* CuAu-ordered CuInS$_{2}$, +0.5% uniaxial strain along [110]: HSE mean lateral strain ε$_{lat}$ -0.250 %
* Sr2IrH5 in I4mm: GGA-PBEsol (remark: without LO-TO splitting) highest-frequency Γ mode without LO–TO splitting 1950 cm⁻¹
* Ru3Co2Al5 in R-3m, at 12 GPa: r²SCAN DOS within ~0.2 eV of E$_{F}$ 0.522 states/eV per atom
* Nd$_{2}$MnIr$_{4}$As$_{3}$ in No. 115: GGA-PBEsol (remark: doubtful) DOS within ~0.2 eV of E$_{F}$ 1.435 states/eV per atom, spin polarization P close to the Fermi level 61.39 %, maximum local spin moment 3.167 μ_B
* Ba2PbTe3 in P-3m1: HSE bulk modulus B$_{0}$ 34 GPa
* GaAsO4 in C2221: r²SCAN bulk modulus B$_{0}$ 19 GPa
* Ti$_{2}$FePd$_{9}$ in No. 123: EAM (force field) V/N 15 Å³/atom
* Hf$_{2}$WSi$_{3}$C$_{6}$ in No. 156: PET-OMat-S (machine-learned potential) bulk modulus B$_{0}$ 180 GPa